First-principles data

| Formula | Space group | System | Method | Remark | Result |
|---|---|---|---|---|---|
| rhombohedral SiSn | R3̄m | aluminum-on-tin substitution (Al_Sn), 12.5% Al | DFT-PBEsol | - | a-axis length 4.093 Å; c lattice constant 21.34 Å; average distance from the impurity site to the 4 nearest atoms 2.556 Å; per-atom volume change ΔV/V0 -3.313 % |
| cubic InN | - | (110) surface, 5.3 Å film | DFT-PBEsol | - | mean distance to the closest neighbouring atom 2.088 Å; separation of the film's two opposite outermost atomic planes 3.647 Å; minimum interatomic distance 2.060 Å |
| tetragonal MgZn₃O₄ | I4̄2m | gallium-on-zinc substitution (Ga_Zn) (site 1 of 2), 1 in 12 | DFT-PBEsol | - | substitution energy E_sub -0.18 eV |
| tetragonal InAlN₂ | I4̄2d | (110) surface, 10.0 Å film | DFT (LDA) | - | conduction band minimum below the vacuum level 4.64 eV |
| HfSnO4 | Cmmm | (010) surface, 10.4 Å film | hybrid DFT (HSE06) | - | ionization potential 8.14 eV |
| ScVC2 | R-3m | (11-20) surface, 6.1 Å film | WC | doubtful: it includes the strain energy of another functional's geometry | γ_surf 2.67 J m-2 |
| hexagonal CoPd | P6̄m2 | (112̄0) surface, 9.3 Å film | DFT-PBE | doubtful: it includes the strain energy of another functional's geometry | γ_surf 1.88 J m-2 |
| α-Bi₂Se₃ | - | two-dimensional (2D) nanosheet, 3 layers | PBE+D3 | - | ionization potential 5.49 eV |
| trigonal Li₄SeS₃ | P3m1 | - | DFT (LDA) | - | me* 0.42 m0 |
| orthorhombic Si₃Ge₂Sn | Imm2 | neutral silicon on the tin site (Si_Sn), 30-atom cell, from the pure elements | DFT-PBE | - | ΔEf -0.28 eV |
| La2Pt3AuSi4 | Amm2 | - | DFT-PBE | doubtful: it includes the strain energy of another functional's geometry | E_f -0.94 eV atom⁻¹ |
| CoNiB2 | Pmc21 | - | PET-OMat-S (machine-learned potential) | - | Voigt–Reuss–Hill shear modulus 119.3 GPa; Young's modulus E in the Hill approximation 313.1 GPa |
| rhombohedral GaAlPSb | R3m | neutral vacant phosphorus site (Va_P), 28-atom cell, from the pure elements | MACE-MPA-0 (machine-learned potential) | - | ΔEf 2.23 eV |
| orthorhombic PdPtGe₂ | Pmn2₁ | - | DFT-PBE | - | V/N 16.8 Å^3/atom |
| trigonal CaMn₂PAs | P3m1 | (112̄0) surface, 3.7 Å film | DFT (LDA) | - | γ_surf 1.43 J m-2 |
| monoclinic WMo₂S₃Se₃ | Cm | neutral vacant sulfur site (Va_S) (site 1 of 3), 27-atom cell, from the pure elements | SevenNet-0+D3(BJ) (machine-learned potential) | - | ΔEf 3.15 eV |
| B1 RbH | - | K substituting for Rb, 1 in 27 | DFT (LDA) | doubtful: it includes the strain energy of another functional's geometry | substitution energy E_sub 0.01 eV |
| monoclinic Na₂Ag₃Cl₅ | C2/m | (010) surface, 3.9 Å film | DFT (r2SCAN) | - | calculated electronic band gap 3.24 eV |
| orthorhombic MgCd₃O₄ | Amm2 | (010) surface, 8.6 Å film | hybrid DFT (HSE06) | - | conduction band minimum below the vacuum level 4.22 eV |
| rhombohedral SnGe | R3̄m | (0001) surface, 21.5 Å film, hydrogen-capped | DFT-PBEsol | doubtful | work function φ 4.63 eV |
| rhombohedral Si₂GeSn | R3m | neutral vacant tin site (Va_Sn), 52-atom cell | DFT-PBE | - | DOS near EF (about ±0.4 eV) 0.172 states/eV per atom |
| orthorhombic Zr₄Sc₂GaTe₂ | Amm2 | - | DFT (r2SCAN) | - | DOS near EF (about ±0.4 eV) 0.451 states/eV per atom; Sc₆GaTe₂–Zr₆GaTe₂ mixing energy (P6̄2m endmembers as reference) -18.07 meV atom⁻¹ |
| WMo2 | Cmmm | (010) surface, 6.7 Å film | EAM (force field) | - | γ_surf 2.46 J m-2 |
| orthorhombic ZrGeO₄ | Pmn2₁ | - | DFT-PBE | - | directionally averaged hole effective mass (harmonic mean) 3.443 m0 |